Calculated properties

r2SCAN predicts that C substituting for Al at a mixed (a+c) threading dislocation in hexagonal AlN (aluminum nitride) in P63mc (1/3⟨11-23⟩(1-100) slip system, dislocation line along [0001], lowest-energy core configuration found, 1 defect per 10.0 Å of dislocation length) has a shortest interatomic distance to C at the core in charge state +1 of 1.32 Å, a Löwdin Q(C), core site, charge state +1 of 0.44 e, a distance from the dislocation core center to the most stable site, q = +1 of 4.8 Å and a ΔV/V (Voronoi) of its most favorable site in the clean core (q = +1) of 6.3 %.